Calculated properties

PBE+U run on CsCr2F6 [Imma] finished: cell volume per atom = 16.9 Å3/atom
r²SCAN run on RaAl2Te4 [Cccm] finished: net spin moment = 0.00 μ_B/atom
a study of an altermagnet's splitting in HSE06 (with r²SCAN's k-mesh correction) run on Mn2SnS4 [Cmmm] finished: average altermagnetic splitting ⟨ΔE⟩ from HSE06 = 0.083 eV
PBE run on Sr7UGe8 [Cmm2] finished: cell volume per atom = 28.4 Å3/atom